Simulation summary

Task: estimate the LAK on r²SCAN geometries result for an O atom (neighbours Ga at 1.82 Å (which has 3 O), In at 2.13 Å (5 O), In at 2.19 Å (6 O); 2.79 Å from the defect) at an O vacancy (charge +1; the missing O was bonded to 1 In and 2 Ga; nearest metals Ga at 1.8 Å, Ga at 2.0 Å, In at 2.5 Å, In at 3.2 Å and Ga at 3.7 Å) in amorphous InGaZnO4 (cooled at 3 K/ps) (remark: a learned potential made the glass; this form is never the stable one in HSE06).
Answer: s contribution to the local spin moment in the PAW sphere 0.003 electrons and n_p↑ − n_p↓ within the atomic PAW sphere 0.087 electrons

Q: What does LAK give for Pd3Bi in Pmma (structure relaxed with r2SCAN, axes chosen so that a > b > c)?
A: The ballistic conductance per unit area across the (111) plane is 0.412 ×10¹⁵ S/m².

Task: estimate the BEEF-vdW on rescaled rev-vdW-DF2 geometries result for a stepped Rh(211) slab with one Al-for-Rh substitution in its topmost atomic plane (remark: the same calculation in rev-vdW-DF2 missed its lab check on pure metals).
Answer: ΔE_sub (Al from Al(s), Rh to Rh(s)) -2.08 eV and energy of segregation from the corresponding site 4.5 Å deep to this site (negative if favorable) -0.37 eV

Q: What does HSE06 ΔSCF on r²SCAN geometries give for Ti on Hf's site in HfSiO4 in I41/amd (charge 0, atom: O with 1 Si at 1.63 Å, 1 Ti at 2.04 Å and 1 Hf at 2.29 Å, 2.0 Å from the defect) (remark: such values missed their lab check)?
A: The ΔBE(O 1s) vs. defect-free bulk is -0.12 eV.

Q: What does r2SCAN give for the H-N pair (interstitial H and interstitial N) in Al in Fm-3m (108-site supercell, 2.70 Å apart, sharing 1 host neighbour, H beside 4 Al, N beside 4 Al) (remark: not checked against measurements)?
A: The E_b (positive if bound) is 0.129 eV.

Q: What does PBEsol with spin-orbit coupling give for a one-layer-thick CuInP2S6 sheet with a CuInP2S6-type crystal structure (+4% isotropic in-plane strain, structural relaxation from a polar state, polarization directed upward) (remark: not checked against measurements)?
A: The calculated energy gap is 1.29 eV.

Task: estimate the DD-r²SCAN result for Hg on Ga's site in beta-Ga2O3 in C2/m (on the Ga site with 6 O neighbours at a mean 2.00 Å, net spin 2 μB at charge +1 and 1 μB at charge 0) (remark: such values missed their lab check).
Answer: emission FWHM at 0 K for electron capture in charge state +1 0.47 eV

Task: estimate the transition-state theory on r²SCAN+rVV10 result for one He atom in non-crystalline SiBCN with 8 atom % H (represented by Si28B24N54C8H10) (remark: not checked against measurements; the glass is a bond-switching model; uncertain by an order of magnitude or more; a real film may be far more permeable).
Answer: base-10 logarithm of the dilute-gas permeability P in mol/(m s Pa) at 25 °C, median across 5 cells -18.0, base-10 logarithm of the dilute-gas permeability P in mol/(m s Pa) at 200 °C, median across 5 cells -16.2 and base-10 logarithm of the dilute-gas permeability P in mol/(m s Pa) at 400 °C, median across 5 cells -15.3

Task: estimate the r2SCAN result for the bcc Mo(321) surface vacancy (non-reconstructed surface) (remark: this method missed its lab check on pure metals' adatoms).
Answer: energy barrier to migration parallel to [-111] 1.07 eV and E_f + E_m for diffusion parallel to [-111] 1.64 eV

Task: estimate the r2SCAN result for Cl on a Ru site at the Σ7 (321)[-111] symmetric tilt grain boundary of CsCl-structured RuAl (1 solute atom per 1.00 nm²) (remark: not checked against measurements; the host has moments that may be an artifact).
Answer: Rice-Wang change in work of separation per solute atom, solute left in its as-cleaved position (negative if embrittling) -3.04 eV, segregation-induced change in ideal work of fracture per unit area, solute staying at its as-cleaved site -0.49 J m-2 and surface segregation energy from a substitutional site in bulk RuAl, solute left at its as-cleaved site (negative if bound) -4.69 eV

Task: estimate the ωB97M-V//ωB97X-D3(BJ) result for gaseous MoCl3Br2 (name: dibromotrichloromolybdenum) (remark: not checked against measurements; a ground state's spin is unsure).
Answer: adiabatic ionisation potential (AIP) 9.29 eV

Task: estimate the rev-vdW-DF2 result for HCl* + * → Cl* + H* on Ni/Si-terminated NiSi(111), with * a surface site.
Answer: breaking Cl-H bond distance at the TS 1.40 Å, magnitude of the imaginary frequency at the transition state in the rigid-slab approximation 106 cm^-1, net Bader charge on the adsorbate in the activated complex -0.11 e and zero-point energy correction to the forward activation energy -0.04 eV